bare Co(0001), Cl atom (bonded to 3 Co of the surface) of reacted AlMe2Cl (split into CH3Al (on Co), CH3 (on Co) and Cl (on Co)), coverage 1.19 per nm² | r2SCAN+rVV10 (remark: other products may be lower) | shortest bond length Cl-Co (to the surface) 2.34 Å | longest bond length Cl-Co (to the surface) 2.36 Å | height above the adsorbate-free surface's top heavy atom 1.9 Å
NbF5* + H* -> NbF4* + HF* step on the Si-terminated NbSi2(10-12) slab | optB88-vdW//rev-vdW-DF2 (remark: this method puts whole depositions too far uphill) | reaction energy (each species adsorbed separately) 0.82 eV
gas-phase dissociative ionization e⁻ + PH2(iPr) → PH(iPr)⁺ (rearranged) + H + 2 e⁻ | r2SCAN-D4//ωB97X-D3(BJ) (remark: not checked against measurements) | thermochemical threshold energy at 0 K 11.11 eV
O vacancy with two H inside, in amorphous InGaZnO (cation ratio In:Ga:Zn = 3:1:2), 7 sites able to capture electrons sampled, E_F − E_CBM = 0 | DD-PBE0 (remark: a learned potential made the glass; not checked against measurements) | share of sites whose stable charge is +2 100 %
B-niobium pentoxide [C2/c], Si atom occupying a Nb lattice site (Si_Nb) | DD-RSH-CAM | distance from the Si atom to its nearest neighbour, O (charge +3) 1.62 Å | displacement of the Si atom from the lattice site (charge +3) 1.66 Å | distance from the Si atom to its nearest neighbour, O (charge -1) 1.74 Å | displacement of the Si atom from the lattice site (charge -1) 0.24 Å
Sb-doped tetragonal (P42/nmc) Hf0.5Zr0.5O2 with Sb on 6.25% of cation sites and compensating vacancies on 1.56% of O sites, no applied stress, one SQS realization with cell contents Hf15Zr15Sb2O63 | r2SCAN+rVV10 (remark: the tetragonal cell is distorted, and is tetragonal only on average) | effective coordination number of Sb 4.0 | mean bond length of Sb 2.094 Å | effective coordination number of Hf 6.5 | mean bond length of Hf 2.128 Å | effective coordination number of Zr 6.6 | mean bond length of Zr 2.150 Å
the Al-terminated θ-CuAl2(110) / 14.7 O atoms per nm² / Al2-terminated θ-CuAl2(110) junction, listed from the bottom up, close-packed rows parallel | PBEsol (remark: the same calculation in r2SCAN missed its lab check; an idealized interface; the parted faces rebuild; a lower structure may exist) | work of separation (at the weakest cut) 1.53 J/m²
hexagonal Ta2AlC [P63/mmc], H bound to the Ta vacancy, H coordination: 1 Al + 2 Ta | r2SCAN (remark: rough, from a coarse k-mesh) | relaxation volume -1.7 Å³